## 9R-BaSiO3, uniaxial strain ε = -4.5% along [1-100]
r²SCAN results
remark: without LO-TO splitting
highest zone-center phonon: 822 cm-1